Computed values

Crystal, Space group, Functional, Remark, Enthalpy of formation [eV per atom]
ZnHg2CdTe4, No. 115, r²SCAN+rVV10+SOC, -, -0.34
Zn2Be3Se2Te3, No. 160, r²SCAN, -, -0.60
Al3GaAs2PSb, No. 8, LDA, -, -0.35
Ga3PSb2, Imm2, LDA, -, -0.20
Zr4P2SeS3, No. 6, r²SCAN+D3(BJ), -, -1.70
TaLaN2O, No. 42, LDA, -, -2.32
Sc2TeSe, No. 187, SCAN, -, -1.50
SO2, No. 46, LDA, doubtful: it includes the strain energy of another functional's geometry, -1.25
Pt5Mo, No. 189, GGA-PBEsol, -, -0.19
V4MoAl, P4/mmm, HSE, -, -0.17
Sc2HfLi, P4/mmm, RPA@r²SCAN, doubtful: it includes the strain energy of another functional's geometry, 0.10
Ag3Sb11, Cm, HSE, -, 0.06
ScLaGe2, No. 38, MACE-MPA-0 (machine-learned potential), -, -0.73
AlGaTe2Se, No. 36, LDA, -, -0.45
BaSbO3, R3, MACE-MPA-0 (machine-learned potential), -, -2.07
PdTa, No. 129, LDA, -, -0.39
CdLi2SiSe4, No. 82, PET-MAD-S 1.6 (machine-learned potential), -, -0.97
Nb2LiKO6, No. 160, MACE-MPA-0 (machine-learned potential), -, -2.58
BGa3Al4N8, No. 156, PET-MAD-S 1.6 (machine-learned potential), -, -1.10
CaSr3S4, No. 123, HSE, -, -2.29
Cd2PtAg, P4/mmm, r²SCAN, -, -0.23
NbInO4, No. 216, GGA-PBEsol, -, -2.08
Ga2In2AsSb3, No. 115, HSE, -, -0.26
Ga2Al2InAs5, No. 44, GGA-PBEsol, -, -0.33
Al3As2Sb, P3m1, PET-OMat-S+D3(BJ) (machine-learned potential), -, -0.26
BiGa2SbO8, No. 65, LDA, -, -1.54
In2SbAlP3As, Pm, PET-MAD-S 1.6 (machine-learned potential), -, -0.20
MgScRh4, F-43m, r²SCAN, -, -0.53
Nb2Hf, No. 187, MACE-MPA-0 (machine-learned potential), -, 0.22
AlInAg2S2Se2, No. 1, LDA, doubtful: it includes the strain energy of another functional's geometry, -0.53
Au2CsF3, No. 71, HSE, doubtful: it relaxed to a cell whose proportions differ from the given one's by over 8%, -1.15
GaAg2Ca3, No. 65, LAK, doubtful: it includes the strain energy of another functional's geometry, -0.29